| Compound | System | Theory | Remark | Result |
|---|---|---|---|---|
| Cl adsorbed on clean Si(100)-p(2×2) with tilted dimers, 1.7 atoms/nm² | reaction Cl(g) → Cl(surface), 1.18 nm² supercell | rev-vdW-DF2//r2SCAN+rVV10 | r2SCAN+rVV10 missed its lab check on metals | mean reaction energy (from zero up to this coverage) -4.02 eV |
| HCl-covered hydroxylated monoclinic HfO2(-111) (terminal OH 2.3 nm⁻², bridging OH 2.3 nm⁻², HCl 3.1 nm⁻²) | reaction HCl(g) → HCl(surface, split or whole), 1.31 nm² supercell | r2SCAN+rVV10 | not checked against measurements; a rebuilt layer, which a real surface needn't reach | mean reaction energy (from zero up to this coverage) -1.79 eV; mean reaction energy (from 1.5 per nm² up to this coverage) -1.67 eV |